Computed values

Crystal  Space group  System  Functional  Remark  Result
monoclinic PtAuSbO6  C2/c, No. 15  -  DFT-r2SCAN  -  avg. Bader vol. (Pt) 12.5 Å³; avg. Bader vol. (Au) 17.2 Å³; avg. Bader vol. (Sb) 9.4 Å³; avg. Bader vol. (O) 12.2 Å³
film of Bi2GeTe4(0001) (R-3m) on GeO2(100) (P4_2/mnm)  -  -  r2SCAN+rVV10 with HSE06 band edges  this method missed its lab check  conduction band lineup (Bi2GeTe4 measured from GeO2) 0.17 eV
zircon-type ScAsO4  I4_1/amd, No. 141  Sc_As  r2SCAN with HSE06 band edges  -  (+3/+1) transition level above the valence band 1.56 eV; (+3/+1) transition level below the conduction band 4.44 eV
orthorhombic CaCoO(AsO4)  P2_12_12_1, No. 19  -  r2SCAN+U  -  elastic stiffness C11 190 GPa; elastic stiffness C12 41.9 GPa; elastic stiffness C13 58.9 GPa; elastic stiffness C22 107 GPa; elastic stiffness C23 42.5 GPa; elastic stiffness C33 198 GPa